Simulation summary

Q: What does DFT-PBE give for Mg$_{2}$ScTaO$_{6}$ (Pmm2, No. 25)?
A: The calculated band gap is 2.60 eV.

Task: estimate the PET-OMat-S (machine-learned potential) result for t-ZrO$_{2}$ ([110] axis strained uniaxially by -1%).
Answer: energy relative to the unstrained cell 1.439 meV/atom and uniaxial stress, positive in tension -3.950 GPa

Q: What does DFT-HSE06 give for a two-dimensional structure of CuI?
A: The ionization energy is 5.53 eV.

Q: What does DFT-r2SCAN give for B1 ScS (remark: without LO-TO splitting)?
A: The top optical phonon is 316 cm-1.

Task: estimate the PBE+D3(BJ) result for Ca$_{3}$Ga$_{2}$O$_{5}$Cl$_{2}$ (I4/mmm, No. 139).
Answer: energy of formation -2.46 eV/atom

Task: estimate the DFT-PBE result for SnZrSe$_{4}$ (I$\bar{4}$, No. 82).
Answer: volume 34.6 Å³/atom

Task: estimate the MEAM (force field) result for CoCu2 (I4/mmm) (-1% biaxial strain in the (110) plane).
Answer: energy relative to the unstrained cell 1.444 meV/atom and mean in-plane stress, positive in tension -1.849 GPa

Task: estimate the PBE+U result for Fe$_{9}$Co$_{3}$O$_{16}$ (P$\bar{4}$m2, No. 115).
Answer: volume 11.1 Å³/atom

Task: estimate the DFT-PBE result for PbTiO3 (Amm2) (+2% biaxial strain in the (001) plane, other dimensions held).
Answer: mean distance to the nearest neighbour 1.983 Å, shortest distance from Ti to its first shell of neighbours 1.828 Å and longest distance from Ti to its first shell of neighbours 2.023 Å

Q: What does DFT-PBEsol give for pyrite-type PtAs$_{2}$?
A: The lattice constant a is 5.983 Å, the density is 10.70 g/cm³ and the mean distance to the nearest neighbour is 2.451 Å.
As measured, it has a = 5.968 Å (pyrite, 298 K, X-ray diffraction) and a density of 10.5 g/cm³ (sperrylite, mineral specific gravity).

Q: What does DFT (LDA) give for NbW2ReS8 (#25)?
A: The hole mass (harmonic mean over directions) is 0.740 m_e.

Q: What does DFT-PBEsol give for TaNBr (Cmmm) (at 6 GPa)?
A: The calculated band gap is 0.00 eV.